First-principles data

Sc2PdSi2 [C2/m] / PET-OMAD-S (machine-learned potential) (remark: without LO-TO splitting) / highest zone-center phonon 435 cm-1
Na2ScRuO6 [Fm-3m] / PBEsol (remark: without LO-TO splitting) / highest zone-center phonon 851 cm-1
Fr4CaP2 [R-3m] / PBEsol (remark: without LO-TO splitting) / highest zone-center phonon 309 cm-1
Ta6C [P-31m] / HSEsol (remark: without LO-TO splitting) / highest zone-center phonon 753 cm-1
Mg4Sc2N [I4/mmm] / PBEsol (remark: without LO-TO splitting) / highest zone-center phonon 632 cm-1
Ge4SSeTe2 [C2/m] / SevenNet-0 (machine-learned potential) (remark: without LO-TO splitting) / highest zone-center phonon 163 cm-1
Ta3W2 [C2/m] / PET-OMat-S (machine-learned potential) (remark: without LO-TO splitting) / highest zone-center phonon 186 cm-1
Sr4Sb2S [I4/mmm] / PBEsol (remark: without LO-TO splitting) / highest zone-center phonon 345 cm-1
CoNiSe3 [R-3] / PBEsol (remark: without LO-TO splitting) / highest zone-center phonon 262 cm-1
CaZr2Pt3 [P4/mmm] / PET-OMat-S (machine-learned potential) (remark: without LO-TO splitting) / highest zone-center phonon 201 cm-1
Ta3Mo5 [P4/mmm] / PET-OMAD-S (machine-learned potential) (remark: without LO-TO splitting) / highest zone-center phonon 265 cm-1
WTa2Al8 [C2/m] / PET-MAD-S 1.6 (machine-learned potential) (remark: without LO-TO splitting) / highest zone-center phonon 378 cm-1
Mo3Ir2 [P4/mmm] / PET-OMAD-S (machine-learned potential) (remark: without LO-TO splitting) / highest zone-center phonon 260 cm-1
Mn2FeCo [Imm2] / MEAM (force field) (remark: without LO-TO splitting) / highest zone-center phonon 269 cm-1
Fe2NiAlC [P4/mmm] / PET-OMat-S (machine-learned potential) (remark: without LO-TO splitting) / highest zone-center phonon 667 cm-1
V5Ru4Co [P4/mmm] / PET-OMat-S (machine-learned potential) (remark: without LO-TO splitting) / highest zone-center phonon 267 cm-1
IrCo3Ni2 [Amm2] / PBEsol (remark: without LO-TO splitting) / highest zone-center phonon 294 cm-1
C2H7ClN4O5 [P21/c] / PET-OMat-S+D3(BJ) (machine-learned potential) (remark: without LO-TO splitting) / highest zone-center phonon 3549 cm-1
Ba2Fe2OSe2Br2 [I4/mmm] / CHGNet 0.3.0 (machine-learned potential) (remark: without LO-TO splitting) / highest zone-center phonon 239 cm-1
SrCa5Se6 [C2/m] / PET-OMat-S (machine-learned potential) (remark: without LO-TO splitting) / highest zone-center phonon 235 cm-1
CdHgZn2Te4 [Cm] / PET-OMat-S (machine-learned potential) (remark: without LO-TO splitting) / highest zone-center phonon 163 cm-1
InAlO3 [Pm-3m] / SevenNet-0 (machine-learned potential) (remark: without LO-TO splitting) / highest zone-center phonon 732 cm-1
TaTi4W5 [P4/mmm] / PBEsol (remark: without LO-TO splitting) / highest zone-center phonon 277 cm-1
C7H10O5 [P21] / PET-MAD-S 1.6+D3(BJ) (machine-learned potential) (remark: without LO-TO splitting) / highest zone-center phonon 3339 cm-1